Calculated properties

Formula; System; Method; Remark; lg of the uptake rate on surface-oxidised Mo relative to that on HfO2, at 250 °C
non-crystalline MoO3 bearing 4.1 surface OH per nm² as a stand-in for the native oxide of Mo metal in comparison with non-crystalline HfO2 bearing 6.7 surface OH per nm²; "initial uptake of MoO2Cl2 after the inhibitor butanethiol (100 Pa; a layer with a one-molecule gap in each cell wherever it stays), precursor at 10 Pa"; transition-state theory on optB88-vdW//r²SCAN+rVV10 (no better than guessing on published processes); "r2SCAN+rVV10 missed its lab check on sticking probabilities; first steps on ideal surfaces, not a film's selectivity; one patch of a glass that a learned potential made; this approach missed its lab check on selectivity; uptake on oxidised Mo is rough"; -2.5